Computed values

At the r2SCAN+rVV10 level, a surface Ru atom (bonded to 9 Ru, and to Hf of the adsorbate; level with the adsorbate-free surface's top heavy atom) beside intact adsorbed HfCl4 on bare Ru(0001) (coverage 0.99 per nm²) shows a minimum bond distance r_min(Ru–Ru) of 2.57 angstrom, a longest Ru–Ru bond of 2.82 angstrom and a substrate–adsorbate bond distance d(Ru–Hf) of 2.54 angstrom.